Computed values

YWO₄ (C2/c); DFT (PBEsol) (remark: without LO-TO splitting); highest zone-center phonon frequency 811 cm-1
Ti7As2S2 (Imm2); DFT (LDA); density of states within about 0.4 eV of the Fermi level 0.684 states/eV per atom
NaCdAs (Pnma), (001) surface, 8.0 Å film; DFT (r2SCAN); electron affinity 2.77 eV
Mg₁₄CuAl (P6̄m2), neutral vacancy on the magnesium sublattice (V_Mg) (next to 12 Mg), 48-atom cell; DFT (r2SCAN); mean outward shift of the defect site's first shell of neighbours -0.036 Å; largest shift of a host atom 0.142 Å
ScAsSe (Pnma), (001) surface, 18.1 Å film; r2SCAN+D3(BJ)-ATM; electron affinity 4.61 eV
Ti₈Ga₄CN₃ (P3̄m1); LAK; density of states within about 0.4 eV of the Fermi level 0.396 states/eV per atom
KIBr2 (R-3m), neutral Br vacancy, 28-atom cell; hybrid DFT (HSE06); theoretical gap between filled and empty levels 1.708 eV; net spin moment of the cell 1 μB; largest spin moment on one atom 0.480 μB
CdZn₄Te₅ (I4̄), (100) surface, 4.9 Å film; HISS+SOC; electron affinity 3.21 eV